Computed values

When NiCoAs (space group F-43m) is calculated with DFT-r2SCAN (remark: doubtful: the cells may be in different spin or electronic states, so their differences needn't come from the stated change), the stiffness matrix element C11 is 217.7 GPa and the stiffness matrix element C12 is 166.2 GPa.
We ran SevenNet-0 (machine-learned potential) on K3O4F (space group I4/mmm) and found that its stiffness matrix element C11 is 38.04 GPa, its stiffness matrix element C12 is 19.02 GPa, its stiffness matrix element C13 is 6.70 GPa, its stiffness matrix element C33 is 40.49 GPa and its stiffness matrix element C44 is 0.13 GPa.